Calculated properties

Crystal & Symmetry & System & Method & Remark & Result \\
\hline
Ti substituting for Ni at the (110) twin boundary in MnP-type NiSi & - & 2.94 solute atoms per nm² & r²SCAN + Landauer transport & this method missed its lab check on pure metals' clean boundaries; may not be converged & specific resistance added to the clean boundary's 0.9 fΩ m²; specific resistance 2.08 fΩ m²; mean electron reflection probability 55.7 %; Landauer conductance per area 0.2682 ×10¹⁵ S/m² \\
a free-standing (110) film of 8 cation layers cut from polar orthorhombic (Pca21) ZrO2 & - & polar axis c, with 1 × (3 O replaced by 2 N) on each face per 37 Å² cell & r²SCAN+rVV10 & not checked against measurements & surface stress along the cell's 5.08 Å edge (positive if tensile) -3.13 N/m; surface stress perpendicular to the cell's 5.08 Å edge (positive if tensile) 3.31 N/m; magnitude of the shear surface stress along the cell's 5.08 Å edge 0.01 N/m \\
amorphous SiO2 & - & one Kr atom, at one cell's lowest site, centred 3.57 Å from the nearest atom of the undisturbed glass, closest contact Kr to O 3.58 Å & r²SCAN on r²SCAN+rVV10 geometries & not checked against measurements; a learned potential made the glass & solution energy (from the free gas, negative if bound) -0.09 eV \\
Ta2N & P-31m & Ti at the Ta position & r2SCAN meta-GGA & - & Bader charge of Ti 1.35 e; magnetic moment of Ti 0.0 μB; relaxation volume -1.7 Å³; shortest Ti-N distance 2.13 Å \\